Simulation summary

RPBE predicts that interstitial O at the asymmetric 35.4° grain boundary (1 -4 1)/(-11 -4 5) (Σ27) in fcc Cu (site ranked 65 of 91 from the most stable by a learned potential, 1.23 solute atoms per nm²) (remark: not checked against measurements) has an energy of segregation from the most favorable bulk Cu site (negative for exothermic segregation) of -0.46 eV.